Th$_{2}$Ta$_{2}$O$_{9}$ in C222$_{1}$, #20 | DFT-r2SCAN | E$_{form}$ -3.6 eV atom⁻¹
Ca$_{3}$YSn$_{8}$P$_{8}$ in R$\bar{3}$m, #166 | DFT-r2SCAN | crystallographic density D$_{x}$ 4.74 g/cc | energy relative to the most stable decomposition products 65 meV per atom | cohesive energy E$_{c}$ 3.75 eV atom⁻¹ | N(E$_{F}$) 0.25 per eV per atom
Y$_{5}$AlSi$_{6}$O$_{21}$ in P1, #1 | PBE0 | E$_{form}$ -3.3 eV atom⁻¹
ordered Ge$_{0.25}$Si$_{0.75}$O$_{2}$ in P3$_{2}$21, #154 | DFT-r2SCAN | net magnetization 0.0 μB per atom
β-GeSe$_{2}$ | r2SCAN+rVV10 | bulk modulus K 14 GPa
Rb$_{6}$Al$_{3}$H$_{4}$F$_{11}$ in Pmmm, #47 | DFT-r2SCAN | elastic shear modulus 17 GPa | elastic modulus 42 GPa
Ba4Mg4SbAs3F4 in P4mm, (110) surface | DFT-r2SCAN | E$_{surf}$ 0.8 J/m^2
MgZn7O8 in Cm, neutral Zn vacancy | r2SCAN with the RPA's correction | zinc vacancy energy E$_{vac}$ with the random-phase approximation (RPA) correction 7.26 eV